Co4PdCu (P-6, hexagonal) | r2SCAN | lowest optical phonon frequency at Γ (imaginary shown as negative): 131.6 1/cm
ordered Ge0.5Si0.5O2 (I4_1md, tetragonal) | r²SCAN0 | computed Eg^dir: 6.560 eV
Co2Pb3 (P-4c2, tetragonal) | SevenNet-0 (machine-learned potential) | ΔHf: 0.41 eV atom⁻¹
La2NiAlO6 (R-3), spins ferromagnetic | PBEsol | mean atomic volume: 10.9 Å³ per atom
TiVF6 (I4/mmm) | r2SCAN | magnetic moment: 0.00 Bohr magnetons per atom
SnAsS3 (C2/m, monoclinic) | TPSS | electron effective mass m*: 0.26 m0
LaPt3B (P4mm) | HSE06 | mean atomic volume: 16.6 Å³ per atom
Ge5SnSe4Te2 (Pmm2, orthorhombic) | PBEsol | ΔHf: -0.05 eV atom⁻¹
La2Ni3MnGe4 (P-4m2, tetragonal) | AM05 | density of states within about 0.2 eV of the Fermi energy: 0.636 states/eV per atom | maximum atom-resolved spin moment: 3.076 μ_B
Ti3Sn (Cmcm), -1.5% biaxial strain in the (001) plane | r²SCAN+D3(BJ) | mean atomic volume: 17.1 Å³ per atom
ScNbRuIn (P4mm, tetragonal) | BEEF-vdW | lowest optical phonon frequency at Γ (imaginary shown as negative): 91.29 1/cm
ordered MnRu2Sb0.25As0.75 (Pm-3m, cubic), -1.5% uniaxial deformation along [001] | BEEF-vdW | mean atomic volume: 14.1 Å³ per atom